{"compound": "WMoRuO9", "space_group": "P4mm", "method": "PBEsol", "cell length a [angstrom]": 3.773, "c-axis lattice parameter [angstrom]": 11.31, "ρ_calc [g cm⁻³]": 5.415}
{"compound": "HfZrNbN3", "space_group": "P3m1", "system": "+1.5% uniaxial strain along [0001]", "method": "PBEsol", "cell length a [angstrom]": 3.146, "c-axis lattice parameter [angstrom]": 7.879, "ρ_calc [g cm⁻³]": 9.953, "average nearest-neighbor distance [angstrom]": 2.224, "shortest N nearest-neighbour distance [angstrom]": 2.211, "maximum first-shell N–neighbour separation r_max [angstrom]": 2.293}
{"compound": "CoFe", "space_group": "P-6m2", "method": "PBE", "remark": "doubtful: a missing or small moment may come from starting with too little spin, or none", "cell length a [angstrom]": 2.454, "c-axis lattice parameter [angstrom]": 3.919, "ρ_calc [g cm⁻³]": 9.322, "average nearest-neighbor distance [angstrom]": 2.418, "observed": "CoFe (phase not stated): density 8031 kg/m³"}
{"compound": "ScNi6Bi2", "space_group": "P3m1", "method": "PBE", "cell length a [angstrom]": 4.987, "c-axis lattice parameter [angstrom]": 12.43}
{"compound": "InGa2Al2Sb5", "space_group": "R3m", "system": "-1% biaxial strain in the (0001) plane", "method": "PBE", "cell length a [angstrom]": 4.413, "c-axis lattice parameter [angstrom]": 54.93, "ρ_calc [g cm⁻³]": 4.930, "average nearest-neighbor distance [angstrom]": 2.703, "shortest Al nearest-neighbour distance [angstrom]": 2.685, "maximum first-shell Al–neighbour separation r_max [angstrom]": 2.703}
{"compound": "BaSrHf2O6", "space_group": "P4/mmm", "system": "-1% biaxial strain in the (001) plane", "method": "PBE", "cell length a [angstrom]": 4.143, "c-axis lattice parameter [angstrom]": 8.409, "ρ_calc [g cm⁻³]": 7.800, "average nearest-neighbor distance [angstrom]": 2.248, "shortest O nearest-neighbour distance [angstrom]": 2.072, "maximum first-shell O–neighbour separation r_max [angstrom]": 2.130}
{"compound": "WNi", "space_group": "P4/mmm", "method": "PBEsol", "cell length a [angstrom]": 2.652, "c-axis lattice parameter [angstrom]": 3.688, "ρ_calc [g cm⁻³]": 15.53, "average nearest-neighbor distance [angstrom]": 2.630, "shortest W nearest-neighbour distance [angstrom]": 2.630, "maximum first-shell W–neighbour separation r_max [angstrom]": 2.652}
{"compound": "NaBa4Bi3O", "space_group": "I4/mcm", "method": "PBEsol", "cell length a [angstrom]": 8.709, "c-axis lattice parameter [angstrom]": 16.95, "ρ_calc [g cm⁻³]": 6.278, "average nearest-neighbor distance [angstrom]": 2.887, "shortest Ba nearest-neighbour distance [angstrom]": 2.545, "maximum first-shell Ba–neighbour separation r_max [angstrom]": 2.545}